* ScGaAl2O6 (R3), neutral O vacancy (site 1 of 2), 40-atom cell, from the pure elements: PBEsol formation enthalpy 6.4 eV
* palladium silicide (Pnma), neutral vacant palladium site (4-fold site), 24-atom cell, Pd-rich growth conditions: PBEsol formation enthalpy 1.7 eV
* TiGa3 (Pm-3m), neutral Ga-on-Ti antisite, 32-atom cell, Ga-rich: r²SCAN (remark: doubtful) formation enthalpy 1.1 eV
* ZrTi5N6 (C2/m), neutral Zr-on-Ti antisite (site 1 of 3), 24-atom cell, from the pure elements: MACE-MPA-0 (machine-learned potential) formation enthalpy 0.3 eV
* rock-salt tantalum carbide (Fm3̄m), neutral vacant tantalum site, 32-atom cell, C-rich growth conditions: PBE formation enthalpy 2.8 eV
* Y₂Tl₅In (I4/mmm), neutral vacant thallium site (next to 2 In, 6 Tl and 4 Y), 32 atoms per supercell, pure elements as reference: PBEsol (remark: doubtful: it includes the strain energy of another functional's geometry) formation enthalpy 0.9 eV
* double perovskite Ba₂CoWO₆, neutral vacant barium site, 30 atoms per supercell, pure elements as reference: PBEsol formation enthalpy 6.6 eV
* Li₂PdAl (F4̄3m), neutral vacant aluminum site, 64 atoms per supercell, pure elements as reference: PBEsol (remark: doubtful) formation enthalpy 1.2 eV
* trigonal tellurium, neutral interstitial hydrogen atom, 27 atoms per supercell, pure elements as reference: PBE (remark: doubtful) formation enthalpy 1.3 eV
* Nb₃VSe₈ (P3m1), neutral vacant niobium site (site 1 of 3), 36 atoms per supercell, pure elements as reference: PBE+D3(BJ) formation enthalpy 4.5 eV
* beryllium bromide (Ibam), neutral interstitial fluorine atom, 30-atom cell, Be-rich growth conditions: r²SCAN+D3(BJ) formation enthalpy -1.1 eV
* TiSnS₃Se (P3m1), neutral tin-on-selenium antisite, 24 atoms per supercell, pure elements as reference: PBE+D3(BJ) formation enthalpy 1.6 eV
* Mn3P2 (C2/m), neutral Mn vacancy (11-fold site), 30-atom cell, P-rich: LDA (remark: doubtful: it includes the strain energy of another functional's geometry) formation enthalpy 0.6 eV
* Mg₆Zn₂BN (P4/mmm), neutral boron-on-zinc antisite, 40 atoms per supercell, pure elements as reference: PET-OMat-S (machine-learned potential) formation enthalpy 2.1 eV
* Ga₅AlN₆ (P3m1), neutral vacant aluminum site, 48 atoms per supercell, pure elements as reference: PBEsol (remark: doubtful) formation enthalpy 9.0 eV
* GaAl₅P₆ (C222), neutral vacant phosphorus site (next to 3 Al and 1 Ga), 24 atoms per supercell, pure elements as reference: SevenNet-0+D3(BJ) (machine-learned potential) formation enthalpy 3.5 eV
* TaMo₃N₄ (P3̄m1), neutral interstitial carbon atom, 32 atoms per supercell, pure elements as reference: PBE formation enthalpy 3.9 eV
* MgScAlO4 (R3m), neutral Sc interstitial, under +0.5% of biaxial strain in the (0001) plane (on the ordered crystal's own axes), 28-atom cell, from the pure elements: PBE formation enthalpy 5.3 eV
* Ba₃HfTi₂O₉ (Cmm2), neutral interstitial copper atom, 30 atoms per supercell, pure elements as reference: optB88-vdW (remark: doubtful: it includes the strain energy of another functional's geometry) formation enthalpy 5.5 eV
* Y₃AlN₄ (P4̄3m), neutral interstitial fluorine atom, 32 atoms per supercell, pure elements as reference: PBEsol formation enthalpy -4.2 eV
* ordered In₀.₅Ga₀.₅S (P6̄m2), neutral vacant sulfur site (next to 3 In), 32 atoms per supercell, pure elements as reference: PBE+D3(BJ) formation enthalpy 2.1 eV
* TiCuAl (P3m1), neutral vacant titanium site, 27 atoms per supercell, pure elements as reference: SevenNet-l3i5 (machine-learned potential) formation enthalpy 1.4 eV
* half-Heusler MgCuSn, neutral vacant copper site, 24 atoms per supercell, pure elements as reference: PBEsol (remark: doubtful) formation enthalpy 0.7 eV
* L12 TiZn₃ (Pm3̄m), neutral vacant titanium site, 32-atom cell, Ti-rich growth conditions: PBEsol formation enthalpy 2.2 eV